DFT results

Task: estimate the RPBE result for Sc diffusion in bulk Rh (remark: the same calculation in r2SCAN missed its lab check).
Answer: E$_m$ of the Sc–vacancy complex on Rh sites 1.66 eV